First-principles data

According to r2SCAN, Ho$_2$AlSi$_2$ (Immm) has a mean screening shift of the Al 2p3/2 core level of 0.09 eV.